Computed values

| Crystal | Space group | Functional | Result |
|---|---|---|---|
| Tl₂MgCl₃F | Immm, orthorhombic | r2SCAN+rVV10 | main component Vzz of the EFG tensor at Tl -3.53 ×10²¹ V/m²; EFG asymmetry parameter η at the Tl site 0.05; main component Vzz of the EFG tensor at Mg -3.05 ×10²¹ V/m²; EFG asymmetry parameter η at the Mg site 0.27; unsigned quadrupole coupling constant (QCC) of Mg 14.7 MHz; highest NQR transition frequency for Mg 4.34 MHz |
| Ba₂PdPtGa₆ | R-3m, rhombohedral | r²SCAN | reflectance dip wavelength 510 nm; reflectivity at the dip wavelength 55 % |
| CuPO₃ | C2/m, monoclinic | r2SCAN + spin-orbit coupling | r2SCAN+SOC band gap 1.69 eV |
| Sr₄Mg₃Ir₂ | C2/m, monoclinic | r²SCAN | ε2 at 0.5 eV excluding the intraband (Drude) term 61; ε2 at 0.75 eV excluding the intraband (Drude) term 39; ε2 at 1 eV excluding the intraband (Drude) term 25; ε2 at 1.25 eV excluding the intraband (Drude) term 20; ε2 at 1.5 eV excluding the intraband (Drude) term 18; ε2 at 2 eV excluding the intraband (Drude) term 9.9 |
| C17H17N3O | P21 | r2SCAN+rVV10 | NN C–H separation 1.08 Å; shortest N–N distance 1.30 Å; NN C–N separation 1.36 Å; shortest C–C distance 1.38 Å; NN C–O separation 1.41 Å |
| C₂₀H₁₈F₈I₂N₄O₂ | P-1, triclinic | HSE | calculated direct gap Eg^dir 4.75 eV; calculated fundamental gap including spin–orbit effects 4.72 eV; calculated direct band gap with SOC 4.74 eV |
| NiZnBi | P21/m | r²SCAN | Ni 3d contribution to N(EF) in states per eV per Ni atom 0.38; Zn 3d contribution to N(EF) in states per eV per Zn atom 0.006; Bi 6s contribution to N(EF) in states per eV per Bi atom 0.028; Bi 6p contribution to N(EF) in states per eV per Bi atom 0.30 |
| La₂YAg₂ | P2₁/m, monoclinic | r²SCAN | plasma energy ħω_p 2.62 eV; √⟨v_F²⟩ 2.85 ×10⁵ m/s; figure of merit ρ0λ 22.1 ×10⁻¹⁶ Ω m²; smallest principal plasma frequency 2.35 eV; maximum plasma energy ħω_p 2.83 eV; resistivity–mean free path product along the best axis 19.6 ×10⁻¹⁶ Ω m² |
| Cs₃Ta(O₂)₄ | I-42m, tetragonal | r²SCAN | shear modulus G 12.2 GPa; Young's modulus 32.4 GPa; lateral contraction ratio ν 0.32; crystallographic density Dx 5.13 g/cm^3; bulk modulus under hydrostatic loading 29.8 GPa; universal anisotropy factor AU 0.93 |
| Hf₃AlC₂ MAX phase | P6₃/mmc, hexagonal | r²SCAN | V/N 15.2 Å^3/atom |
| La₂NiIrO₆ | P-1, triclinic | r2SCAN+U shifted to the HSE06 gap | calculated absorption onset relative to the band gap 0.14 eV; lowest photon energy with direct absorption coefficient α_dir ≥ 10 μm⁻¹ 1.79 eV; direct absorption coefficient at 589 nm 7.2 per μm; maximum theoretical PV efficiency for a 0.5-micrometer-thick absorber (direct absorption only) 23.1 % |
| Tl₄SeS₂ | Cmcm, orthorhombic | r2SCAN+rVV10 | reflectance (λ = 450 nm) 31 %; reflectance (λ = 550 nm) 32 %; reflectance (λ = 633 nm) 34 %; reflectance (λ = 650 nm) 34 % |